First-principles data

nickel(II) orthosilicate spinel, (310) facet; r²SCAN; E_surf: 1.84 J/m^2